bare W(110), tetrakis(tert-butoxo)hafnium adsorbed on a full inhibitor layer of butanethiol (bound by BuSH → C4H9* + S* + ½ H2; 2.7 per nm²), 1.48 nm² cell / r²SCAN+rVV10 (remark: the inhibitors move aside, over an unknown barrier) / minimum distance between hydrogen atoms of the molecule and hydrogen atoms of the inhibitors: 2.20 Å / height of the precursor Hf atom above the topmost heavy atom of the undisturbed layer: 2.4 Å / sum of the Bader net atomic charges over the adsorbed molecule: -0.01 e
clean Ru(0001) surface, tetrakis(ethylmethylamido)hafnium adsorbed on a full inhibitor layer of acetic acid (bound by AcOH → C2H3O2* + ½ H2; 7.6 per nm²), 1.57 nm² cell / r²SCAN+rVV10 (remark: the inhibitors move aside, over an unknown barrier) / minimum distance between hydrogen atoms of the molecule and hydrogen atoms of the inhibitors: 2.24 Å / height of the precursor Hf atom above the topmost heavy atom of the undisturbed layer: 4.4 Å / sum of the Bader net atomic charges over the adsorbed molecule: 0.01 e
pristine TiN(100), bis(ethylbenzene)molybdenum adsorbed on a full inhibitor layer of pyridine (bound by pyridine → C5H4N* + ½ H2; 4.5 per nm²), less one molecule per cell,, 1.78 nm² cell / r²SCAN+rVV10 / minimum distance between hydrogen atoms of the molecule and hydrogen atoms of the inhibitors: 2.20 Å / height of the precursor Mo atom above the topmost heavy atom of the undisturbed layer: 3.6 Å / sum of the Bader net atomic charges over the adsorbed molecule: 0.00 e